First-principles data

At the DFT (PBEsol) level, Co2 Ge1 Ni2 Ti1 in P4mm (remark: doubtful: the cell is unstable against strain in DFT) shows a c11 of 196.5 GPa, a c12 of 192.9 GPa, a c13 of 192.6 GPa, a c33 of 212.0 GPa and a c44 of -161.6 GPa.
According to vdW-DF-cx, Rb1 S1 Te1 Y1 in R3m has an effective mass of electrons of 0.52 m₀.
According to DFT (PBEsol), Al5 Co1 Sc1 in P4/mmm has a bulk elastic modulus of 106 GPa.
At the DFT-LDA level, CdTlAsSe in R3m shows a minimum optical phonon frequency ω_min at the Γ point (imaginary modes negative) of 30.28 cm-1.
At the DFT (PBEsol) level, NaLi2LaBi2 in P-3m1 shows a ΔEf of -0.73 eV atom⁻¹.
According to DFT (PBEsol), Al1 Co2 Ta1 in Fm-3m (uniaxial [110] strain of -2.25%) has an atomic volume of 12.6 Å³ per atom.
At the rMS-RPBEl level, Mg4PdAl in I422 shows a ΔEf of -0.31 eV atom⁻¹.
At the Stillinger-Weber (force field) level, Hg2 S1 Se1 Te2 Zn2 in Cmm2 (remark: without LO-TO splitting) shows a maximum zone-center phonon frequency (no LO-TO splitting) of 402 cm-1.